First-principles data

Task: estimate the BEEF-vdW result for Ta2HfC (#65) (Cmmm configuration, 44% heteroatomic pairs) (remark: doubtful: it includes the strain energy of another functional's geometry).
Answer: energy relative to the Cmmm order with 67% unlike pairs 135.9 meV/atom